* diamond-cubic Ge, substitutional hydrogen dopant: DD-RSH-CAM d_min(H–Ge), q = 0 1.57 angstrom, displacement of H from the lattice site in charge state 0 0.94 angstrom, d_min(H–Ge), q = -1 1.58 angstrom, displacement of H from the lattice site in charge state -1 1.02 angstrom, d_min(H–Ge), q = -2 1.59 angstrom, displacement of H from the lattice site in charge state -2 1.03 angstrom
* alpha-GeTe [R3m, No. 160], hydrogen on the tellurium site: r²SCAN+rVV10 d_min(H–Ge), q = +1 1.61 angstrom, displacement of H from the lattice site in charge state +1 1.13 angstrom, d_min(H–Ge), q = -1 1.74 angstrom, displacement of H from the lattice site in charge state -1 1.29 angstrom